Computed values

When Sn substituting for Si near the interface of SiO₂ on Si₃N₄ (d = 1.2 Å from interface 2 into a-SiO₂, first shell 1 N / 3 O) is calculated with HISS (remark: one site in one model; shallow levels aren't counted), the stable charge with the Fermi level at the VBM of amorphous Si3N4 is 0.00 e and the stable charge with the Fermi level at the CBM of amorphous Si3N4 is -2 e. We ran r²SCAN on hydrogen interstitial near the heterointerface of an amorphous Al₂O₃ film on amorphous Si₃N₄ (d = 1.1 Å from interface 2 into a-Si₃N₄, bonding: 1 O (q = +1), 1 Al + 1 Si (q = -1)) (remark: one site in one model; shallow levels aren't counted; its depth differs with its charge) and found that its stable charge with the Fermi level at the VBM of amorphous Si3N4 is 1 e and its stable charge with the Fermi level at the CBM of amorphous Si3N4 is -1 e.